{"formula": "scheelite-type BaMoO4", "sg": "I41/a", "case": "at 6 GPa", "xc": "LDA", "conduction-band effective mass [m_0]": 1.59}
{"formula": "zinc-blende CdTe", "sg": "F-43m", "case": "+3.6% biaxial strain in the (001) plane, other dimensions held", "xc": "r²SCAN", "conduction-band effective mass [m_0]": 0.08, "measured": "unstrained CdTe (F-43m): electron mass = 0.11 m_e (298 K)"}
{"formula": "CaAl2C2", "sg": "P-3m1", "xc": "revPBE", "conduction-band effective mass [m_0]": 0.39}
{"formula": "Li3Sb", "sg": "Fm-3m", "case": "-0.8% uniaxial strain along [110]", "xc": "GGA-PBEsol", "remark": "doubtful: the result may have an error that comes from the set-up or the analysis", "conduction-band effective mass [m_0]": 0.36}
{"formula": "InBN2", "sg": "P-4m2", "xc": "WC", "conduction-band effective mass [m_0]": 0.16}
{"formula": "GaBPSb", "sg": "P3m1", "case": "+1% biaxial strain in the (0001) plane", "xc": "PBEsol+D3(BJ)", "remark": "doubtful", "conduction-band effective mass [m_0]": 0.32}
{"formula": "wurtzite AlN", "sg": "P63mc", "case": "+1% biaxial strain in the (0001) plane", "xc": "LDA", "conduction-band effective mass [m_0]": 0.30}
{"formula": "O3-NaCoO2", "sg": "R-3m", "case": "+0.5% biaxial strain in the (0001) plane", "xc": "mBJ", "conduction-band effective mass [m_0]": 1.86}